{"formula": "Hf₄Zn₂Sn₅", "sg": "P2/m, #10", "xc": "DFT (PBEsol)", "remark": "without LO-TO splitting", "highest Γ-point phonon frequency [cm⁻¹]": 208}
{"formula": "In₃Al₃P₂As₄", "sg": "P3m1, #156", "xc": "hybrid DFT (HSE06)", "calculated lowest direct band-gap energy E_dir [eV]": 1.377, "m_h* (harmonic average over directions) [m_e]": 0.229}
{"formula": "CS₂ (carbon bisulfide)", "sg": "Pbcn, #60", "xc": "rev-vdW-DF2", "mean atomic volume [Å3/atom]": 26}
{"formula": "Cr₅Ru₃", "sg": "Cmmm, #65", "xc": "DFT (PBEsol)", "bulk modulus [GPa]": 266}